Calculated properties

BMe3 adsorbed on TiN(111), with a full layer of NH in the places of the next N, coverage 1.08 per nm², intact by r2SCAN+rVV10 (remark: an idealized termination) → shortest non-bonded adsorbate H to surface H distance 2.15 Å
zinc-blende GaAs (space group F-43m), I on As's site, charge +2, no free-carrier scattering by PBEsol (partly with r2SCAN force constants) + T-matrix and Boltzmann transport (remark: the same calculation in r2SCAN missed its lab check on dopants that give free carriers; the defect's scattering is probably a little low) → 300 K lattice thermal conductivity at a defect density of 1E17 cm-3 35.9 W/m-K, lattice thermal conductivity (LTC) with 1 × 10^18 defects/cm^3 at T = 300 K 35.4 W/m-K, lattice thermal conductivity (LTC) with 1 × 10^19 defects/cm^3 at T = 300 K 31.8 W/m-K, kph (300 K, defect conc. 1e20 cm⁻³) 20.1 W/m-K, phononic thermal conductivity at 300 K with 1 × 10²¹ defects per cubic centimetre 8.47 W/m-K
reaction SiHFBr2(g) → SiHFBr(g) + Br(g) by r2SCAN-D4//ωB97X-D3(BJ) (remark: not checked against measurements) → bond dissociation energy D_0 3.98 eV
gas-phase dissociative ionization e⁻ + TaCl4(OPh) → TaCl3(OPh)⁺ + Cl + 2 e⁻ by r2SCAN-D4//ωB97X-D3(BJ) (remark: not checked against measurements) → thermochemical onset at 0 K 10.31 eV